DFT results

We ran LAK on tetragonal HfVO4 (I-4m2) (magnetic ordering: ferromagnetic) and found that its theoretical VBM–CBM gap is 0.00 eV. We ran optB88-vdW on trigonal WRe3Se5Te3 (P3m1) and found that its magnetization M is 0.09 μ_B/atom.